Simulation summary

| compound | case | method | result |
|---|---|---|---|
| H-terminated Si(001)-(2×1) except at the reaction site | reaction Si2H6(g) → SiH3* + SiH3* (dissociative adsorption; SiH3 goes to the Ge atom and SiH3 to the Si atom) at neighbouring atoms of two dimers in one row (bare Si and bare Ge), 2.36 nm² cell | r²SCAN+rVV10 | TS distance between the Si and Ge atoms that become bonded 3.06 Å; d(Si–Si) at the TS (bond formed) 2.81 Å; transition-state interatomic distance of the Si–Si bond broken in the reaction 2.40 Å; lower bound on ν‡ (imaginary mode, absolute value) 104 1/cm |
| clean Ge(001)-2x1 with its in-plane lattice constant changed by +1.5% | reaction SiH4(g) → SiH3* + H* (dissociative adsorption) at the two atoms of one dimer (bare Ge and bare Ge), 2.64 nm² cell | r²SCAN+rVV10 | TS distance between the Si and Ge atoms that become bonded 2.73 Å; TS distance between the H and Ge atoms that become bonded 1.70 Å; TS bond length of the Si–H bond that is cleaved 1.74 Å; lower bound on ν‡ (imaginary mode, absolute value) 242 1/cm |